Simulation summary

WC gives monoclinic Ba$_4$SiGeS$_4$Se$_4$ [Pm, monoclinic] (remark: doubtful: it includes the strain energy of another functional's geometry) a ΔH$_{mix}$ relative to Ba$_2$SiS$_2$Se$_2$ (P21/m) and Ba$_2$GeS$_2$Se$_2$ (P21/m) of 0.760 meV per atom.